DFT results

With Boltzmann equation in r2SCAN, we obtain for pseudowollastonite-type strontium metasilicate a relative coherence contribution to the lattice thermal conductivity at room temperature (BTE, r2SCAN) of 11.35 %, a max-to-min anisotropy ratio of the phonon thermal conductivity at room temperature from r²SCAN BTE calculations of 1.41, a r2SCAN phonon thermal conductivity κ<sub>ph</sub> in the direction of poorest heat conduction at room temperature of 2.63 W m⁻¹ K⁻¹, an average phonon linewidth-to-frequency ratio at room temperature from the Boltzmann transport equation with r2SCAN of 2.23 % and a direction-averaged lattice contribution to the thermal conductivity at room temperature from Boltzmann transport theory at the r2SCAN level of 3.00 W m⁻¹ K⁻¹.